ordered Hg0.5Zn0.5Se (P3m1) | DFT-PBE (remark: doubtful) | Hill shear modulus 17.36 GPa | isotropic Young's modulus in the Voigt–Reuss–Hill (VRH) scheme 46.48 GPa | C11 68.06 GPa | C12 38.20 GPa | C13 32.09 GPa | C33 93.87 GPa